First-principles data

SevenNet-0+D3(BJ) (machine-learned potential) predicts that BaO [P4/nmm] has a mean atomic volume of 21 Å³ per atom.

HISS predicts that the (001) surface of TiVO4 [Pmma] (9.4 Å film) has a net spin moment of 0.2 Bohr magnetons per atom.

r2SCAN+D3(BJ)-ATM predicts that La2Pd2Ge [P4/mbm] has a density of states N(E) averaged over approximately E_F ± 0.2 eV of 0.569 states/eV per atom.

optB88-vdW gives P at the Se position (P_Se) (site 2 of 5) in Sn4S3Se5 [P3m1] (1 in every 15 substituted) (remark: doubtful: it includes the strain energy of another functional's geometry) a substitution energy E_sub of 1.8 eV.

DFT (PBEsol) gives CoRh2Se4 [Fd-3m] a highest Γ-point phonon frequency of the simulation cell of 287.4 cm⁻¹, a Hill-averaged Poisson ratio of 0.371, a longitudinal acoustic velocity (polycrystalline average) of 4.846 km s⁻¹, a polycrystalline transverse sound velocity of 2.194 km s⁻¹ and a Debye temperature from elastic constants of 281.2 K.

WC predicts that Nb substituting for Hf (site 1 of 3) in Hf5RuZn4 [P4/mmm] (1 in 20) (remark: doubtful: it includes the strain energy of another functional's geometry) has a substitution energy E_sub of 0.6 eV.

DFT (r2SCAN) predicts that the TiIrCoSi(110) surface [F-43m] (10.4 Å thin film) (remark: not the ground state) has a surface energy γ of 2.1 J/m^2.

DFT (r2SCAN) gives the (010) surface of NiSn2 [Pnma] (8.0 Å film) a surface energy γ of 0.8 J/m^2.

PET-OMat-S (machine-learned potential) gives the Nb5Mo4Co(110) surface [P4/mmm] (6.8 Å thin film) a surface energy γ of 2.4 J/m^2.

DFT (r2SCAN) predicts that Pt at the Ni position (Pt_Ni) in Ni2GaO4 [I4_1/amd] (1 in every 8 substituted) has a density of states N(E) averaged over approximately E_F ± 0.4 eV of 0.309 states/eV per atom, a degree of spin polarisation around E_F of 70.48 %, a net spin magnetic moment per cell of 12 Bohr magnetons and a max. atomic spin moment m_s of 1.609 Bohr magnetons.

DFT (PBEsol) predicts that a neutral Ca interstitial in Ca4RhAg3 [R-3m] (32-atom cell, from the pure elements) (remark: doubtful) has a defect formation enthalpy ΔH_f of 2.3 eV.

DFT (r2SCAN) predicts that Na at the Mg position (Na_Mg) in karrooite (MgTi2O5) (1 in every 6 substituted) has a net spin magnetic moment per cell of 0.995 Bohr magnetons and a max. atomic spin moment m_s of 0.111 Bohr magnetons.

HSE03 gives SrCoO2Br [Cmcm] a max. atomic spin moment m_s of 1.877 Bohr magnetons.

AM05 predicts that Sr2Ni4Mg3Zn3 [Cmmm] has a density of states N(E) averaged over approximately E_F ± 0.4 eV of 0.519 states/eV per atom.

r2SCAN+rVV10 predicts that Au substituting for Rh in NbRhAs2 [Pnma] (1 in 8) has a substitution energy E_sub of 1.3 eV.

DFT (r2SCAN) predicts that the (110) surface of Hf4MoPd [P4/mmm] (4.7 Å film) (remark: doubtful) has a density of states N(E) averaged over approximately E_F ± 0.2 eV of 0.967 states/eV per atom.